zirconia [P4<sub>2</sub>/nmc, No. 137]
functional: r2SCAN+D3
electronic permittivity: 5.09
experiment: electronic permittivity = 4.9 (tetragonal, orientation average)

orthorhombic erbium orthoferrite, on the r2SCAN+U structure
functional: HSE06
remark: on the structure from r²SCAN+U
electronic permittivity: 4.95

zinc-blende gallium phosphide
functional: r²SCAN
electronic permittivity: 9.36
experiment: electronic permittivity = 9.1 (optical dielectric constant)

Ni3(BO3)2 [Pnnm]
functional: HSEsol
electronic permittivity: 3.70